Computed values

With GGA-PBEsol, we obtain for Re ad-cluster of 3 atoms on Ti(0001) (lowest flat-lying form) (remark: includes a change of the slab's own moment; the program warned about an electronic state; the slab's magnetism may be an artefact) a smallest Re-Re separation within the cluster of 2.53 angstrom, a d_min to surface Ti of 2.37 angstrom, a Hirshfeld-partitioned net spin moment on the supported cluster of 0.0 μB and an adhesion energy relative to the free cluster frozen in its supported geometry (positive = bound) of 17.28 eV.